Computed values

LDA gives Zr$_2$Br$_3$ClI$_4$ (P1, triclinic) (remark: doubtful: it includes the strain energy of another functional's geometry) an alloy formation enthalpy from the C2/c parent compounds ZrBr$_2$I$_2$ and ZrCl$_2$I$_2$ of 0.923 meV atom⁻¹.